According to r2SCAN meta-GGA, In substituting for Ge (site 1 of 2) in 4H-Ge [P63/mmc] (1 in 32) (remark: doubtful) has a substitution energy E_sub of 0.7 eV.